DFT results

- rhombohedral B1 Na1 S2 [R-3c], Si_B center: r2SCAN with HSE06 band edges (+/0) level relative to the valence band maximum 1.86 eV, (+/0) level's depth below the conduction band minimum 1.64 eV, (0/−) level relative to the valence band maximum 2.20 eV, (0/−) level's depth below the conduction band minimum 1.30 eV
- monoclinic Ga2S3 [Cc], F on S's site, site 4a at 0.2 0.09 0.63: r2SCAN with HSE06 band edges (+/−) level relative to the valence band maximum 1.87 eV, (+/−) level's depth below the conduction band minimum 1.08 eV
- double perovskite Sr2DyNbO6, La_Sr center: HSE06 (remark: further charges may be stable; 4f levels left out) (+/0) level relative to the valence band maximum 4.52 eV, (+/0) level's depth below the conduction band minimum 0.35 eV
- monoclinic ordered SiSe1.5S0.5 [Cm], N_S center: r2SCAN+rVV10 with HSE06 band edges (remark: further charges may be stable) (0/−) level relative to the valence band maximum 1.27 eV, (0/−) level's depth below the conduction band minimum 1.62 eV